| crystal | space group | system | functional | remark | electron work function [eV] |
|---|---|---|---|---|---|
| Hf₃NbC₂Si₂ (11-20) surface | P3m1 | 6.4 Å slab | TM | - | 3.45 |
| WPd₃ (100) surface | Pmmn | 9.0 Å slab | DFT (PBEsol) | - | 5.18 |
| SiTe | R-3m | two-dimensional (2D) nanosheet, 1 monolayer | r2SCAN-L | - | 3.77 |
| Zr₃NbC₂N₂ (11-20) surface | P-6m2 | 6.3 Å slab | HISS | - | 3.58 |
| MgPd₂Sb (110) surface | Fm-3m | 4.6 Å slab | hybrid DFT (HSE06) | - | 4.05 |
| Sc₂Ge (100) surface | P4/nmm | 10.1 Å slab | hybrid DFT (HSE06) | - | 3.24 |
| FeIr₂Pt | - | (100)-oriented film, approx. thickness 8 Å, Ru instead of the outermost Fe | DFT (r2SCAN) | doubtful | 5.31 |
| FeCoPt₂ (100) surface | I4/mmm | 9.4 Å slab | hybrid DFT (HSE06) | - | 4.66 |
| Hf₂PtSi₂ (100) surface | P4/mbm | 9.5 Å slab | DFT (r2SCAN) | - | 3.62 |
| TiIrPt (10-10) surface | P6₃/mmc | 11.3 Å slab | r2SCAN+D3(BJ)-ATM+SOC | - | 3.83 |
| Hf₂Ti₂Se₅Te₃ | Pm | two-dimensional (2D) nanosheet, 2L | rVV10 | - | 5.14 |
| MoRu₆ (001) surface | C2/m | 11.9 Å slab | MS1 | - | 4.18 |
| RuIr5Ga4 | P4/mmm | (101) surface, 11.2 Å film | DFT (r2SCAN) | - | 4.54 |
| Fe₂PdNi₂ (100) surface | P4/mbm | 10.1 Å slab | DFT (r2SCAN) | - | 4.25 |
| NbRh (010) surface | P2₁/m | 6.8 Å slab | DFT (PBEsol) | - | 4.65 |
| Hf₂ZrN₂ (11-20) surface | R3m | 11.2 Å slab | DFT (r2SCAN) | - | 3.44 |